1. orthorhombic In$_{2}$AlAs$_{3}$ (C222$_{1}$): PET-OMat-S (machine-learned potential) heat of formation -0.31 eV atom⁻¹
2. tetragonal KN$_{3}$ (P4/mmm): DFT (LDA) heat of formation -0.42 eV atom⁻¹; vs measured: KN3 (I4/mcm): formation enthalpy -0.33 kcal/mol, or -0.00358 eV/atom
3. cubic Pb$_{4}$GeSn$_{3}$ (P$\bar{4}$3m): PET-OMat-S (machine-learned potential) heat of formation 0.19 eV atom⁻¹
4. cubic Fr$_{2}$CsAgF$_{6}$ (Fm$\bar{3}$m): DFT-HSE06 heat of formation -1.96 eV atom⁻¹
5. monoclinic In$_{2}$Ga$_{2}$TeS$_{5}$ (Cm): BEEF-vdW heat of formation -0.60 eV atom⁻¹
6. orthorhombic TlLiCu$_{2}$Br$_{4}$ (I222): DFT-PBEsol heat of formation -0.78 eV atom⁻¹
7. Cd2AgInS4 (Cm): TPSS (remark: doubtful: it includes the strain energy of another functional's geometry) heat of formation -0.48 eV atom⁻¹
8. tetragonal ScCu$_{2}$O$_{4}$ (I4$_{1}$/a): DFT-PBEsol heat of formation -1.66 eV atom⁻¹
9. monoclinic CaCdBi$_{2}$S$_{4}$Br$_{2}$ (C2/m): MACE-MPA-0 (machine-learned potential) heat of formation -0.97 eV atom⁻¹
10. ZrVO4 (Pc): DFT-HSE06 heat of formation -3.07 eV atom⁻¹
11. monoclinic ZrPt$_{2}$S$_{2}$Se$_{4}$ (C2/m): BEEF-vdW (remark: doubtful: it includes the strain energy of another functional's geometry) heat of formation -0.61 eV atom⁻¹
12. orthorhombic V$_{6}$Mo$_{3}$ZnW$_{2}$ (Immm): DFT-r2SCAN heat of formation -0.08 eV atom⁻¹
13. Ni4CuAgAl6 (C2/m): MS1 heat of formation -0.52 eV atom⁻¹
14. trigonal CaMg$_{2}$Se$_{3}$ (P$\bar{3}$m1): DFT-PBEsol heat of formation -1.51 eV atom⁻¹
15. monoclinic InGa$_{3}$N$_{3}$As (Cm): DFT-HSE06 heat of formation -0.05 eV atom⁻¹
16. rhombohedral Sc$_{2}$SnO (R$\bar{3}$m): DFT-PBEsol heat of formation -1.82 eV atom⁻¹
17. NbTiGe2 (P2/m): GAM heat of formation -0.40 eV atom⁻¹
18. tetragonal YTiC (P4/nmm): rSCAN (remark: doubtful: it includes the strain energy of another functional's geometry) heat of formation -0.37 eV atom⁻¹
19. rhombohedral Al$_{5}$P$_{2}$As$_{2}$Sb (R3m): rVV10 heat of formation -0.45 eV atom⁻¹
20. hexagonal HfLi$_{2}$ (P6/mmm): rSCAN heat of formation 0.40 eV atom⁻¹
21. monoclinic Ti$_{2}$Bi$_{5}$O$_{12}$ (C2/m): rVV10 (remark: doubtful: it includes the strain energy of another functional's geometry) heat of formation -1.95 eV atom⁻¹
22. In3GaAlP5 (R3m): vdW-DF (remark: doubtful: it includes the strain energy of another functional's geometry) heat of formation -0.33 eV atom⁻¹
23. LaInS2 (R3m): r2SCAN+rVV10 (remark: doubtful: it includes the strain energy of another functional's geometry) heat of formation -1.65 eV atom⁻¹
24. monoclinic KAgZn$_{3}$O$_{4}$ (Cm): SOGGA (remark: doubtful: it includes the strain energy of another functional's geometry) heat of formation -1.12 eV atom⁻¹
25. tetragonal NbNi$_{4}$Al$_{5}$ (P4/mmm): BEEF-vdW heat of formation -0.61 eV atom⁻¹
26. orthorhombic La$_{2}$AuSi (Pmmm): PBEsol+D3 heat of formation -0.69 eV atom⁻¹
27. Ti4TaPd3 (P4/mmm): r2SCAN+SOC heat of formation -0.40 eV atom⁻¹
28. trigonal Al$_{3}$N$_{2}$P (P3m1): PET-OMAD-S (machine-learned potential) heat of formation -0.90 eV atom⁻¹
29. monoclinic CdZnS$_{2}$ (Cm): DFT-r2SCAN heat of formation -0.90 eV atom⁻¹
30. WNbCSn (P-3m1): OFR2 (remark: doubtful: it includes the strain energy of another functional's geometry) heat of formation -0.13 eV atom⁻¹
31. tetragonal HfRuGa$_{5}$ (P4/mmm): DFT-HSE06 heat of formation -0.45 eV atom⁻¹
32. tetragonal Ti$_{3}$Ru$_{2}$Ga (P4/mmm): DFT-HSE06 heat of formation -0.76 eV atom⁻¹